Y2Pt9Sn (P4/mmm, #123) by r²SCAN -> imaginary dielectric function ε2 (interband only) at 3 eV 17, imaginary dielectric function ε2 (interband only) at 5 eV 8.7
CaPtGa3 (I4mm, #107) by r²SCAN -> imaginary dielectric function ε2 (interband only) at 3 eV 7.9, imaginary dielectric function ε2 (interband only) at 5 eV 6.3
Ta5Ge3 (I4/mcm, #140) by r²SCAN -> imaginary dielectric function ε2 (interband only) at 0.5 eV 68, imaginary dielectric function ε2 (interband only) at 0.75 eV 44, imaginary dielectric function ε2 (interband only) at 1 eV 31, imaginary dielectric function ε2 (interband only) at 1.25 eV 31, imaginary dielectric function ε2 (interband only) at 1.5 eV 24, imaginary dielectric function ε2 (interband only) at 2 eV 18
TaNiCu2 (Pmmn, #59) by r²SCAN -> imaginary dielectric function ε2 (interband only) at 0.5 eV 33, imaginary dielectric function ε2 (interband only) at 0.75 eV 28, imaginary dielectric function ε2 (interband only) at 1 eV 24, imaginary dielectric function ε2 (interband only) at 1.25 eV 25, imaginary dielectric function ε2 (interband only) at 1.5 eV 26, imaginary dielectric function ε2 (interband only) at 2 eV 22